Simulation summary

We ran HSE06 on TaN(001)/a-HfO2/TaN(001) stack with 4.8 excess O nm⁻² and an interstitial N (1.6 angstrom from the electrode's outer atomic plane at interface no. 1, 8.0×10¹³ per square centimetre) (remark: one site in one model) and found that its defect-induced gain in Bader electrons of the electrode is -1.42 and its Bader charge of the N atom is -1.50 e. We ran B2GP-PLYP-D3(BJ)//ωB97X-D3(BJ) on gas-phase negative ion formation via e⁻ + HfHCl3 → HfHCl2 + Cl⁻ (remark: not checked against measurements) and found that its thermodynamic threshold (T = 0 K) is 1.92 eV. When a Cl atom (bonded to Ti; one of 2 alike) of intact adsorbed TiCl4 on Al(111) (clean surface) (coverage = 0.91/nm2) is calculated with PBEsol ΔSCF on r2SCAN+rVV10 geometries (remark: not checked against measurements), the ΔBE(Cl 2p3/2) vs. Cl bonded to Ti in TiCl4(g) (adsorbate-free surface work function Φ added) is -3.83 eV. When a C atom (in C8H24N4Zr; bonded to 3 H and N; one of 8 alike) of reacted Zr(NMe2)4 (split into C6H18ClN3Zr (with Cl from the slab, with no bond to the surface) and C2H6N (on Si)) on silicon (100) surface in the 2×1 reconstruction with one chlorine atom bonded to each dimer atom (coverage = 0.85/nm2) is calculated with PBEsol ΔSCF on r2SCAN+rVV10 geometries (remark: its lab check passed, but had no case like this; other products may be lower), the C 1s core-level binding energy (CLBE, from the surface's pre-adsorption vacuum level, aligned to one measured peak) is 290.96 eV. We ran r²SCAN on N_O in amorphous In-Ga-Zn-O (In:Ga:Zn = 5:1:3) (O site originally coordinated by three In (2.07, 2.23, 2.34 Å) and one Zn (2.15 Å)) (remark: a learned potential made the glass; not checked against measurements, and a related check on crystals missed; the RPA puts such levels lower in energy; one site in one model; may include the glass's own relaxation; in a larger cell the conduction band may take its electrons) and found that its (+1/-1) charge transition level below the CBM is 0.30 eV. We ran DD-r2SCAN on Mg_In in bixbyite In2O3 (Ia-3) (energetically preferred configuration in each charge state) (remark: not checked against measurements) and found that its trace of the relaxation volume tensor for q = -1, E_F at the VBM is -3.7 Å3, its relaxation volume ΔV_rel of the -1 charge state, Fermi energy at the conduction band edge is -9.4 Å3, its linear strain dependence of the formation energy under in-plane biaxial tension on (001), defect charge -1, Fermi level pinned at the valence band edge is 43 meV/%, its strain derivative of the defect formation energy for uniaxial stress along [110] (tensile strain positive), charge state -1, E_F at the VBM, minimum over defect orientations is 11 meV/% and its max. dE_f/dε over orientations (uniaxial stress ∥ [110], tensile ε > 0, q = -1, E_F = E_VBM) is 18 meV/%. We ran r2SCAN+rVV10 on indium-doped wurtzite Al0.75Sc0.25N (2.08% of cation sites) (cell and ions relaxed to zero stress, single Al35Sc12InN48 SQS cell) and found that its mean Born effective charge of N, ⊥ c is -2.70 e and its average Born effective charge of N, ∥ c is -2.86 e. We ran r²SCAN on an O vacancy holding one H (charge -1; with two electrons trapped on metals) in amorphous InGaZnO4 (remark: not checked against measurements; a learned potential made the glass; without the cell's charged background, about 0.2 eV higher per unit of positive charge; with the core hole its sign may differ; some sites may ionize in a larger cell; some sites aren't minima in HSE06; some sites include a lasting rearrangement of the glass; most sites are probably less stable than at charge +1) and found that its initial-state ΔE_B(O 1s) (mean for the defect's O neighbors within 4 Å, referenced to the same atoms in the defect-free cell, averaged over 47 sites) is -0.04 eV, its defect-induced change in the average initial-state 1s binding energy of the same oxygen atoms within 4 Å of the defect (minimum across 47 sites) is -0.29 eV and its initial-state ΔE_B(O 1s) (mean for the defect's O neighbors within 4 Å, referenced to the same atoms in the defect-free cell, highest of 47 sites) is 0.15 eV. When bis(ethylcyclopentadienyl)ruthenium adsorbed on a full inhibitor layer of 1,2,4-triazole (bound by triazole + NH2* → C2H2N3* + NH3; 3.4 per nm²), less one molecule per cell, on NH2/NH-terminated amorphous Si3N4 (4.3 NH2/nm², 4.3 NH/nm²) (1.16 nm² supercell) is calculated with transition-state theory on optB88-vdW//r2SCAN+rVV10 (remark: not checked against measurements; one patch of a glass that a learned potential made; the slab has a lower form; with estimated vibrations), the molecular desorption activation energy from the local Arrhenius slope at 250 °C is 1.25 eV, the log10(k_des/s⁻¹) for molecular desorption at 150 °C is 3.4, the log10(k_des/s⁻¹) for molecular desorption at 250 °C is 6.2 and the log10(k_des/s⁻¹) for molecular desorption at 350 °C is 8.1. When gaseous WO⁺ (cation of: tungsten monoxide) is calculated with ωB97M-V//ωB97X-D3(BJ), the ground-state multiplicity is 4. We ran r²SCAN on a Si dangling bond (backed by two O and one Si) with added SH near the interface of SiO2 on Si(110) (depth in a-SiO2 = 1.4 Å, relative to interface 1) (remark: one site in one model; the site was built around H, so may be tight; a lower structure may be missing; not checked against measurements) and found that its passivation reaction energy (negative if exothermic) exchanging atoms with orthorhombic S8 and H2 molecules (Fermi level at mid-gap of Si) is -1.67 eV and its reaction energy ΔE of defect + H2S → passivated defect + 1/2 H2 (Fermi level at Si midgap, negative when exothermic) is -1.39 eV. We ran ωB97M-V/SMD//B3LYP-D4 on the aqueous reaction HF + GeH2(OH)(SiH3) → H2O + GeH2F(SiH3) (undissociated molecules at 1 mol/L in pure water, no explicit solvent) (remark: checked against only a few measurements; the continuum hydrates HF too weakly) and found that its change in Gibbs energy on reaction at 25 °C is -31.4 kJ/mol and its ΔE_rxn (electronic) is -41.1 kJ/mol. We ran r2SCAN+rVV10 on tetragonal P42/nmc ZrO2 with La and Nb substituting 6.25% and 6.25% of the cations, respectively (cell and ions relaxed to zero stress, single Zr28La2Nb2O64 SQS cell) and found that its effective number of nearest neighbors of La is 7.9, its average bond distance of La to its bonded neighbors is 2.414 Å, its effective number of nearest neighbors of Zr is 6.6, its average bond distance of Zr to its bonded neighbors is 2.153 Å, its effective number of nearest neighbors of Nb is 4.3 and its average bond distance of Nb to its bonded neighbors is 1.919 Å. We ran r²SCAN on Mg_Y in trigonal YOF and found that its magnesium Bader net charge at a total defect charge of +2 is 1.79 e, its magnesium Bader net charge at a total defect charge of +1 is 1.78 e and its magnesium Bader net charge at a total defect charge of -1 is 1.77 e. When TaN (P-6m2) (WC-type structure, in shear on (10-10) along [0001], other stresses relaxed) is calculated with r²SCAN, the small-strain shear modulus is 251 GPa. When the gas-phase reaction HfI4 + Si(CH3)(OSiH3)3 → Hf(CH3)I3 + SiI(OSiH3)3 (second reactant: a molecular model of a methyl; surface modeled: a low-k organosilicate) is calculated with PBE0-D3(BJ)//ωB97X-D3(BJ) (remark: not checked against measurements; another of the model's groups binds in the highest saddle, which may lie too low), the enthalpy of activation at 298 K (singlet pathway, from separated reactants) is 127.7 kJ/mol. When an In atom (with a share of the trapped electrons; neighbours O at 2.11, 2.13 and 2.25 Å; nearest metal Zn at 2.76 Å; 2.4 Å from the defect) at interstitial H (charge -1; as a hydroxyl; nearest metals Zn at 2.2 Å, In at 2.4 Å, In at 2.6 Å, In at 2.7 Å and Ga at 3.0 Å) in amorphous In-Ga-Zn oxide (In:Ga:Zn = 3:1:2) is calculated with HSE06 ΔSCF on r2SCAN geometries (remark: not checked against measurements; a learned potential made the glass; metals trap two of the electrons, and in HSE06 such forms are almost never as stable as charge +1; without the cell's charged background, about 0.2 eV higher per unit of positive charge), the In 3d BE shift vs. mean In BE of the defect-free film is -0.65 eV. We ran DD-PBE0 on an interstitial H2 molecule in amorphous Ga-Zn oxide (Ga:Zn = 1:5) (remark: a learned potential made the glass; not checked against measurements) and found that its SD of min. single-hop barrier over void-adjacent sites (H2 → metal-bound H + OH, charge 0) is 0.22 eV and its scatter (one standard deviation) among sites beside voids of the barrier for the easiest single jump of H2 to another position in charge state 0 is 0.28 eV. We ran RPBE on r2SCAN+rVV10 geometries on single Cr atom on freestanding 1H-phase MoS2 monolayer with two S vacancies on opposite faces at nearest sites (remark: not checked against measurements; the top is a crossing of two electronic states; assumes that the spin changes freely) and found that its through-sheet diffusion barrier from where the atom lands is 2.80 eV. When an N vacancy near the interface of Si3N4 on the polar faces of GaN (6.0 Å into the GaN from interface 2, the N face, (000-1), of GaN against Si3N4, total charge +2, reaction: H in the N vacancy → the vacancy + H on a nearby anion) is calculated with r2SCAN + transition-state theory with a kT/h prefactor (remark: one path at one site in one model; not checked against measurements), the base-10 logarithm of the zero-point-corrected forward rate in s⁻¹ at 125 °C is -16.2 and the base-10 logarithm of the zero-point-corrected forward rate in s⁻¹ at 400 °C is -4.1. We ran PBE0-D3(BJ)//ωB97X-D3(BJ) on the gas-phase ligand exchange Pt(CH3)2(cod) + SiH2Cl2 → Pt(CH3)(cod)Cl + SiH2ClCH3 (cod: 1,5-cyclooctadiene) (remark: not checked against measurements) and found that its enthalpy change of the reaction at 298 K is -37.4 kJ/mol. We ran r2SCAN + SOC on MgAg2Cd (Fm-3m) (structure optimized with r2SCAN) and found that its mean Fermi velocity v_F is 14.5 ×10⁵ m/s. We ran harmonic transition-state theory on r2SCAN+rVV10//rev-vdW-DF2 on the surface reaction Al(CH3)3F(ads) + MoF4(ads) → Al(CH3)2F(ads) + Mo(CH3)F4(ads) on Mo(110) (remark: the same calculation in rev-vdW-DF2 missed its lab check on barriers; a pose with a barely broken bond is lower) and found that its log₁₀(k_−1/s⁻¹), reverse step, per site with θ = 1 for each reacting adsorbate, T = 300 °C is 2.2. We ran r2SCAN+rVV10 on Hf0.5Zr0.5O2:Gd (Pca2₁, 6.25% cation-site substitution, 1.56% of O sites vacant for charge balance) ((001) film with ε_xx = ε_yy = -3% in the film plane, one quasirandom Hf15Zr15Gd2O63 supercell, monodomain, index 1 for the long axis, index 3 for the polarization direction relative to fluorite) (remark: not checked against measurements; functionals disagree widely) and found that its stress-form piezoelectric constant (e33) is -0.82 C/m². When the reaction CNH2* → NH2* + C* on Ru(10-15) is calculated with harmonic transition-state theory on r2SCAN+rVV10//rev-vdW-DF2 (remark: the same calculation in rev-vdW-DF2 missed its lab check on barriers), the log10 of the forward rate constant in s⁻¹ at 200 °C is 3.2, the log10 of the forward rate constant in s⁻¹ at 300 °C is 5.0, the log10 of the forward rate constant in s⁻¹ at 400 °C is 6.3 and the log₁₀(k_−1/s⁻¹), reverse step, per site with θ = 1 for each reacting adsorbate, T = 300 °C is -2.2. We ran B2GP-PLYP-D3(BJ)//ωB97X-D3(BJ) on NCO⁻ formation via the gas-phase ion-pair process Al(NCO) + e → NCO⁻ + Al⁺ + e (remark: not checked against measurements) and found that its thermodynamic threshold (T = 0 K) is 7.67 eV. When Hf2Ni2Sn (P4/mbm) is calculated with r²SCAN (remark: not checked against measurements; the lattice has imaginary phonons at 295 K in one or more functionals), the S_F, summed over both spins is 17.9 Å⁻², the mean Fermi velocity v_F is 5.30 ×10⁵ m/s and the Fermi-level DOS per atom is 0.369 states/(eV atom). We ran r2SCAN with HSE06 band edges + a polaron self-interaction correction on Zn on Sn's site in rutile SnO2 (P42/mnm) (in the growth that favours it most, with chemical potentials relative to the elements of -2.18 eV for Zn and -3.41 eV for Sn) (remark: not checked against measurements) and found that its charge-state -1 formation energy (E_F at the VB maximum) is 5.24 eV and its formation energy with the Fermi level at midgap is 3.81 eV. When tetragonal (P42/nmc) HfO2 with La on 6.25% of the cation sites and F on 3.12% of the anion sites (stress-free, one quasi-random Hf30La2O62F2 cell) is calculated with HSE06 (remark: not checked against measurements; the tetragonal cell is distorted, and is tetragonal only on average), the mean high-frequency relative permittivity is 4.30. We ran HSE06+rVV10 on r2SCAN+rVV10 geometries on one Cd atom on free-standing monolayer h-BN with a four-atom hole (one B and its three neighbours) (remark: the same calculation in r2SCAN+rVV10 missed its lab check) and found that its binding energy at the most stable site, relative to the free atom (positive = bound) is 0.21 eV, its transition-state energy relative to the isolated atom, for passage through the sheet is 2.26 eV, its ΔE_min (ref. adatom on pristine sheet) is -0.05 eV and its transition-state energy for passing through the sheet, relative to an adatom on the pristine sheet is 2.42 eV. We ran PBE0-D3(BJ)/SMD//B3LYP-D4 with no outer waters on complex formation in water (H4SiO4 + [TiO(OH)4]²⁻ → [Ti(H3SiO4)(OH)5]²⁻) (ligand, in any protonation state: silicate) (remark: not checked against measurements, and ωB97M-V/SMD's mean absolute error on binding constants is 8.1 log units) and found that its log K at 25 °C is 3.6. We ran ωB97M-V//ωB97X-D3(BJ) on gaseous TeMe(CF3) (name: methyl(trifluoromethyl)tellurium) and found that its energy change of the cation on relaxation from the neutral geometry is -0.13 eV.